r2SCAN+rVV10 gives interstitial O in 2H-WS2 a nearest-neighbour O–S distance, charge state 0 of 1.48 Å.